Calculated properties

Compound, Space group, Theory, Remark, Alloy formation enthalpy from the C2/m parent compounds HfSSe and HfSTe [meV per atom]
Hf4S4TeSe3, P1, SevenNet-l3i5 (machine-learned potential), doubtful: it includes the strain energy of another functional's geometry, 2.068